Calculated properties

(100)-oriented ScGaO3 surface [C2/m] | HSE06, as a correction to r2SCAN | electron affinity (EA) from the HSE06 hybrid functional: 2.07 eV | IP (HSE06): 7.40 eV
(107)-oriented Cs2Rb6K6Si4Te3F24 surface [I4mm] | HSE06, as a correction to r2SCAN (remark: about 0.5 eV more on a face of like energy) | electron affinity (EA) from the HSE06 hybrid functional: 0.38 eV | HSE06 ionization potential of the most stable surface: 3.32 eV
(010)-oriented β-lithium orthotantalate surface [C2/c] | HSE06, as a correction to r2SCAN | electron affinity (EA) from the HSE06 hybrid functional: 1.01 eV | HSE06 ionization potential of the most stable surface: 7.30 eV
RaBa3SrO(O2)4 [P4/nmm], (001) surface | HSE06, as a correction to r2SCAN | electron affinity (EA) from the HSE06 hybrid functional: 1.57 eV
ZnTa2O6 [Pbcn], (131) surface | HSE06, as a correction to r2SCAN | electron affinity (EA) from the HSE06 hybrid functional: 3.79 eV | IP (HSE06): 8.54 eV
(001)-oriented Ba3SrCaO(O2)4 surface [P4/nmm] | HSE06, as a correction to r2SCAN | electron affinity (EA) from the HSE06 hybrid functional: 1.47 eV
(010)-oriented Ba2SrIrO6 surface [C2/m] | HSE06, as a correction to r2SCAN (remark: about 1.9 eV less on a face of like energy) | electron affinity (EA) from the HSE06 hybrid functional: 3.81 eV | IP (HSE06): 5.72 eV
Ho2MgGeO6 [Pca21], (100) surface | HSE06, as a correction to r2SCAN (remark: about 0.4 eV less on a face of like energy; 4f levels left out) | electron affinity (EA) from the HSE06 hybrid functional: 2.33 eV | IP (HSE06): 7.11 eV
LaAsO4 [I41/amd], (100) surface | HSE06, as a correction to r2SCAN | electron affinity (EA) from the HSE06 hybrid functional: 2.48 eV | IP (HSE06): 8.64 eV